DFT-PBEsol run on single Mg adatom on the Rh(110) surface finished: distance to the nearest Rh atom (at its lowest site) = 2.64 Å, height above the clean surface's outermost atom (at its lowest site) = 1.41 Å, Bader charge (at its lowest site) = 1.31 e, magnitude of its Hirshfeld spin moment (at its lowest site) = 0.00 μB